{"compound": "wurtzite GaN", "space_group": "P63mc, no. 186", "system": "Nb dopant on a Ga site, charge q = 0, electron spin 1, symmetry ≈ C_3v", "method": "PBEsol on HSE06 geometries", "net unpaired spin on all gallium atoms combined [electrons]": 0.25, "net unpaired spin on all nitrogen atoms combined [electrons]": 0.41, "net unpaired spin on all niobium atoms combined [electrons]": 1.33}
{"compound": "OsAl", "space_group": "Pm-3m, no. 221", "system": "substrate-free layer, 1.91 nm thick, parallel to the (110) plane, number of atomic layers N = 9", "method": "r2SCAN", "remark": "this method missed its lab check on elements' work functions", "work function [eV]": 4.89}
{"compound": "hydrolysis of Si(CH3)(OH)2–NHSiH3 (a cluster mimicking SiCN) at the Si–N bond promoted by NH3(aq)", "system": "microsolvated by 3 extra waters, 1 mol/L etchant, associative route", "method": "ωB97M-V/C-PCM//B3LYP-D4", "remark": "this method missed its lab check; in ωB97M-V/SMD it lies below a neighboring minimum, so is no barrier from that side", "free energy of the third transition state (Si-N bond breaking) with respect to the isolated reactants at 25 °C [kJ mol⁻¹]": 45.4}
{"compound": "reaction Ir(EtCp)(chd)* → Ir(cyclo[C(CHCH3)CHCHCHCH])(chd)* + H* on Ir(211) precovered with 1.6 (EtCp) per nm²", "system": "1.82 nm² cell, chd: 1,3-cyclohexadiene", "method": "harmonic transition-state theory on rev-vdW-DF2", "remark": "this method missed its lab check on clean surfaces' barriers; an adsorbate's ring lies on the surface, and has nearly left its metal; may be too fast, as any rise to the separated fragments isn't counted", "log₁₀ of the forward rate constant k_f (s⁻¹) at 200 °C": 4.6, "log₁₀ of the forward rate constant k_f (s⁻¹) at 300 °C": 6.0, "log₁₀ of the forward rate constant k_f (s⁻¹) at 400 °C": 7.0}